Calculated properties

Si(100)-2×1 saturated with one NH2 and one H per dimer (NH2 groups aligned on one side of the row), cell's unreacted N-H bonds (2, held in place) around the step N-H* + SiMe3(NMe2) → N-SiMe3* + HNMe2, 1.2 nm² per periodic cell / PBEsol Born charges (remark: not checked against measurements; the product may have lower forms; rough, from few k-points) / total IR int. of their str. modes (after step, out-of-plane E-field) 2 km/mol
otherwise hydrogen-covered germanium (110) face, cell's unreacted Ge-H bonds (9, held in place) around the step SiH4(g) → SiH3* + H* (at two bonded surface atoms (bare Ge and bare Ge)), 1.4 nm² per periodic cell / PBEsol Born charges (remark: not checked against measurements; the product may have lower forms; rough, from few k-points) / total IR int. of their str. modes (after step, out-of-plane E-field) 115 km/mol
amorphous SiO2 with 4.1 OH per nm², cell's unreacted O-H bonds (4, held in place) around the step O-H* + SiPh(OMe)3 → O-SiPh(OMe)2* + MeOH, 1.5 nm² cell / PBEsol Born charges (remark: not checked against measurements; one small patch, and a learned potential made the glass; the product may have lower forms; rough, from few k-points) / total IR int. of their str. modes (after step, out-of-plane E-field) 46 km/mol